[LAK on r²SCAN+rVV10 geometries] 2H-phase WS₂ (P63/mmc) with 2.08% As-for-S substitution (dopant concentration 7.7×10²⁰ cm⁻³), bulk layered crystal, periodic array of neutral dopants, at the undoped r2SCAN+rVV10 lattice, no spin-orbit coupling (remark: the same calculation in HSE06 missed its lab check): optical mass for E ∥ c in the rigid-band model of the undoped crystal at matched hole density = 0.933 m₀, Drude optical mass transverse to c for the rigid valence bands of the undoped host with the same number of holes = 0.716 m₀